DFT results

| Formula | Space group | System | Theory | Result |
|---|---|---|---|---|
| CsCl-type AgLa | Pm-3m | face: (1 0 0) | r²SCAN | surface energy γ of the (100) face with its energetically favored termination 0.87 J/m^2; (100) work function for the energetically most favorable termination 3.00 eV |
| Cu4SiP8 | I4_1/a | face: (1 0 0) | r2SCAN+rVV10 | surface energy γ of the (100) face with its energetically favored termination 1.02 J/m^2 |
| ScNiB2 | Pnma | face: (1 0 0) | r²SCAN | surface energy γ of the (100) face with its energetically favored termination 2.28 J/m^2 |
| Al9Mn3Ge | P6_3/mmc | face: (1 0 0) | r²SCAN | surface energy γ of the (100) face with its energetically favored termination 1.02 J/m^2; (100) work function for the energetically most favorable termination 4.61 eV |
| PdZrSb | F-43m | face: (1 0 0) | r²SCAN | surface energy γ of the (100) face with its energetically favored termination 0.78 J/m^2; (100) work function for the energetically most favorable termination 4.19 eV |
| GaCo4Fe7 | P4/mmm | face: (1 0 0) | r²SCAN | surface energy γ of the (100) face with its energetically favored termination 1.68 J/m^2; (100) work function for the energetically most favorable termination 4.54 eV |